Sr₃Mg₃SeTeS₄ (space group #5) by PET-MAD-S 1.6 (machine-learned potential) (remark: without LO-TO splitting) => top zone-centre optical mode 331 cm^-1
MoCu₈ (space group #139) by SevenNet-0 (machine-learned potential) (remark: without LO-TO splitting) => top zone-centre optical mode 245 cm^-1
K₂MgGeS₄ (space group #121) by DFT (r2SCAN) (remark: without LO-TO splitting) => top zone-centre optical mode 404 cm^-1
PbMgPF (space group #129) by rev-vdW-DF2 (remark: without LO-TO splitting) => top zone-centre optical mode 362 cm^-1
Pt₂FeSi (space group #69) by PET-OMat-S (machine-learned potential) (remark: without LO-TO splitting) => top zone-centre optical mode 379 cm^-1
ScWNi (space group #74) by MACE-MPA-0 (machine-learned potential) (remark: without LO-TO splitting) => top zone-centre optical mode 188 cm^-1
C18H10Se2 (space group P21/c) by rVV10 (remark: without LO-TO splitting) => top zone-centre optical mode 3119 cm^-1
MgGdPd₄In₂ (space group #166) by MACE-MPA-0 (machine-learned potential) (remark: without LO-TO splitting) => top zone-centre optical mode 236 cm^-1